Task: estimate the r2SCAN+U result for Na₂UTaO₆ (P4mm, no. 99).
Answer: CBM effective mass 3.10 m0